When gaseous Se(tBu)Cl (name: (tert-butyl)chloroselenium) is calculated with binary-encounter-Bethe (BEB) theory on G0W0 levels//ωB97X-D3(BJ) (remark: not checked against measurements), the total electron impact ionisation cross-section at 10 eV is 0.345 Å², the total electron impact ionisation cross-section at 12 eV is 1.02 Å², the total electron impact ionisation cross-section at 15 eV is 3.26 Å², the total electron impact ionisation cross-section at 20 eV is 7.83 Å², the total electron impact ionisation cross-section at 30 eV is 14.1 Å² and the total electron impact ionisation cross-section at 50 eV is 18.9 Å².
We ran binary-encounter-Bethe (BEB) theory on G0W0 levels//ωB97X-D3(BJ) on gaseous Hf(OMe)4(NCMe) (name: (acetonitrile)tetramethoxohafnium) (remark: not checked against measurements) and found that its total electron impact ionisation cross-section at 10 eV is 0.250 Å², its total electron impact ionisation cross-section at 12 eV is 1.78 Å², its total electron impact ionisation cross-section at 15 eV is 4.49 Å², its total electron impact ionisation cross-section at 20 eV is 11.2 Å², its total electron impact ionisation cross-section at 30 eV is 21.0 Å² and its total electron impact ionisation cross-section at 50 eV is 29.6 Å².